Formula, Space group, System, Theory, Remark, Result, expt.
rhombohedral Sc2NS, R3m, -, LDA, -, density of states within about 0.2 eV of the Fermi energy 0.460 states/eV per atom; mean Fermi speed 3.396 10⁵ m/s, -
monoclinic zinc molybdate (ZnMoO4), P2/c, -3% isotropic strain within the (100) plane, HSE06, -, calculated band gap Eg 3.74 eV, "unstrained ZnMoO4 (wolframite, P2/c): band gap 3.22 eV"
K2TlAsCl6, R3, +1.6% biaxial strain in the (11-20) plane, DD-RSH-CAM, "doubtful: the cells may differ in a second way, such as a distortion that only some of them made, so their differences needn't come from the stated change", calculated band gap Eg 4.32 eV, -
cubic LiTl2AlF6, Fm-3m, -, PBEsol, -, me* 0.44 m_0, -